Computed values

| Crystal | Space group | Functional | Remark | Result |
|---|---|---|---|---|
| Hf₂ZrSSe₅ | Cm, No. 8 | PET-OMAD-S (machine-learned potential) | doubtful: it includes the strain energy of another functional's geometry | formation enthalpy -1.37 eV atom⁻¹ |
| Pt-Cd compound PtCd₅ | Cmmm, No. 65 | HSE06 hybrid DFT | - | min. optical phonon freq. at Γ (imag. as negative) 63.85 cm^-1 |